- PdZn (R-3m), (11-20) slab, 8.5 Å film: PBE (remark: doubtful: it includes the strain energy of another functional's geometry) surface energy σ 1.14 J m⁻²
- Ga6AsP2Sb3 (P31m): LDA formation enthalpy -0.18 eV atom⁻¹
- ordered CdS0.5Te0.375Se0.125 (P3m1), P_{S} (site 2 of 2), 25% P: mBJ (remark: doubtful) net spin magnetization integrated over the cell 0.405 μB, largest local magnetic moment (spin contribution) 0.067 μB
- Si2CGe (R3m), (11-20) surface, 5.1 Å film: PBEsol electronic density of states near the Fermi level (within about 0.2 eV) 0.312 states/eV per atom